First-principles data

At the HSE06 at r²SCAN's lattice level, the H_i-Va_Ga complex in β-gallium sesquioxide (C2/m, #12) (charge -2, at a 4-fold site of Ga, 4-fold site of Ga and a 4-fold site of Ga, C1 symmetry, local vibrational mode: the highest of 2, mainly a stretch of O-H) shows a harm. freq. of 3692 cm-1.

At the rev-vdW-DF2 level, the band of the symmetric C-H stretch of CH3 bonded to N (4 modes per cell) at the reacting site before the step O-Hf(C5H5)(NMe2)2* → O-HfH(C5H5)(NMe2)* + MeN=CH2 (earlier: HfCp(NMe2)3 binds at O-H and loses NMe2 as HNMe2) on low-cristobalite SiO2(101) (single-silanol coverage: 4.9 nm⁻²) (1.6 nm² surface cell) (remark: such values missed their lab check in r2SCAN+rVV10) shows an intensity-weighted band center in the harmonic approximation of 2871 cm-1.

At the r²SCAN+rVV10 level, the band of the symmetric Hf-Cl stretch of Cl bonded to Hf (mixed with the motion of the slab's own bonds; one mode per cell) at the reacting site after the step O-H* + HfCl4 → O-HfCl3* + HCl on hydroxylated MgO(111), with 13.1 bridging OH per nm² (0.9 nm² surface cell) (remark: such values missed their lab check in r2SCAN+rVV10; the product may have lower forms; less sure, as it couples to atoms that were held) shows a harm. freq. of 320 cm-1 and a harmonic band position after H → D exchange of 319 cm-1.

According to PBEsol at r²SCAN's lattice, the H_i-Ti_Si complex in β-trisilicon tetranitride (charge -2, Cs symmetry, local vibrational mode: the 3rd highest of 7) has a harmonic wavenumber for a supercell of 84 lattice sites with single-k-point sampling of 1394 cm-1.